crystal	space group	system	method	remark	result
amorphous InGaZnO4 with 6.9 OH per nm²	-	band of the Ga-O stretch of O bonded to Ga and Si (mixed with the Si-O stretch of O bonded to Ga and Si; one mode per cell) at the reacting site after the step O-H* + SiH3(NiPr2) → O-SiH3* + HNiPr2, 1.2 nm² cell	rev-vdW-DF2	one small patch, and a learned potential made the glass; the product may have lower forms	mean length of the bonds involved in the stretch 1.806 Å
monoclinic zirconium dioxide	P21/c, monoclinic	Al-Ta pair (AlZr–TaZr), energetically preferred configuration in each charge state	DD-r²SCAN	its two charges lie on unlike sites or axes; not checked against measurements	acceptor ionization energy (0/-1) 5.22 eV; rate of change with pressure of ET − EV for the (0/-1) level 21 meV/GPa; rate of change with pressure of EC − ET for the (0/-1) level -19 meV/GPa
rock-salt MgO with 2 Zr for Mg and 2 Mg vacancies in 16 formula units	-	lowest arrangement found, stress-free, space group C2/m, pseudocubic axes a ≤ b ≤ c, single domain at 0 K and fixed strain	LDA	not checked against measurements; r2SCAN+rVV10 misses the rise in permittivity seen in real (Be,Mg)O films	large-signal εr (E ∥ c, ±1 MV/cm) 13.7; c-axis induced polarization at E = 1 MV/cm 1.13 μC cm⁻²; volumetric capacitive energy density at 1 MV cm⁻¹ along c 0.57 J/cm³
wurtzite AlN	P63mc	Y on Al's site, charge +1, spin 1/2, about Cs symmetry, nucleus: N with 3 Al at 1.85 to 1.88 Å and 1 Y at 2.14 Å, 3.68 Å from the atom with the most spin, mean of 2 alike	HSE06	-	¹⁴N principal hyperfine coupling constant (smallest in magnitude) -0.54 MHz; principal component of A(¹⁴N) with the second-largest magnitude -0.81 MHz; principal ¹⁴N hyperfine coupling constant of largest magnitude 3.02 MHz; core-polarization contribution to the ¹⁴N isotropic hyperfine coupling constant -1.26 MHz